Calculated properties

At the PET-MAD-S 1.6+D3(BJ) (machine-learned potential) level, the point defect Pb_In in YSc₃In₂N₆ (yttrium scandium indium nitride) (P3̄m1) (1 out of 8) shows a substitution energy of 2.16 eV.

According to HSE06, the point defect Zn_Al in Ni₅Al intermetallic (Cmmm) (1 out of 6) (remark: doubtful: it includes the strain energy of another functional's geometry) has a substitution energy of 1.29 eV.

At the optB88-vdW level, the point defect P_C (next to 6 Zr) in Hf₃Zr₃C₂N₄ (P3m1) (1 out of 6) (remark: doubtful: it includes the strain energy of another functional's geometry) shows a substitution energy of 1.24 eV.

At the r²SCAN+rVV10 level, the point defect I_Te (site 3 of 4) in TiMo₃Te₈ (titanium molybdenum telluride) (Pmm2) (1 out of 16) shows a substitution energy of -0.65 eV.

At the r2SCAN level, the point defect Li_Au in Ni₂AuSn₄ intermetallic (R3̄m) (1 out of 4) shows a substitution energy of 0.04 eV.

At the mBEEF level, the point defect Te_S in Y₅Se₅S₂ (C2/m) (1 out of 6) (remark: doubtful: it includes the strain energy of another functional's geometry) shows a substitution energy of 1.68 eV.

According to r²SCAN+rVV10, the point defect Cd_Al in YPd₂Al₃ intermetallic (P6/mmm) (1 out of 18) has a substitution energy of 1.03 eV.

According to HSE06, the point defect Hf_Y in Y₂IrNi intermetallic (Fm3̄m) (1 out of 16) (remark: doubtful: it includes the strain energy of another functional's geometry) has a substitution energy of -0.14 eV.